Computed values

Crystal, Case, Theory, Remark, "ΔEa,app (covered − clean), with gas-phase reference states [eV]"
reaction H2* → 2 H* on Ru(0001) precovered with 2.5 chd per nm², "1.59 nm² cell, chd: 1,3-cyclohexadiene", rev-vdW-DF2, this method missed its lab check on clean surfaces' barriers; the clean surface's cell may differ in width, 0.22
the reaction SiH4* → SiH3* + H* on Mo(110) precovered with 8.0 O per nm², 1.12 nm² cell, optB88-vdW//rev-vdW-DF2, "the same calculation in rev-vdW-DF2 missed its lab check on clean surfaces' barriers; the layer rearranges into a higher form than its reference, and a lower one may exist; the clean surface's value is doubtful; the top lies below the separated reactants or products", 0.58
reaction Rh(cod)(Cp)* → Rh(cod)* + (Cp)* on Rh(111) precovered with 5.1 O per nm², "1.57 nm² cell, cod: 1,5-cyclooctadiene", optB88-vdW//rev-vdW-DF2, the same calculation in rev-vdW-DF2 missed its lab check on clean surfaces' barriers; the clean surface's value is doubtful; the saddle is mainly another motion than the bond's breaking, 0.06
the reaction MoF6* → MoF5* + F* on Si-terminated tetragonal MoSi2(112) precovered with 16.9 Si per nm², 1.24 nm² cell, optB88-vdW//rev-vdW-DF2, "the same calculation in rev-vdW-DF2 missed its lab check on clean surfaces' barriers; the layer has a lower arrangement that the search missed; the surface itself rearranges; counts from the reactant's rearranged layer; only an estimate, as no saddle converged; the clean surface's value is doubtful; further bonds break past the saddle", -0.10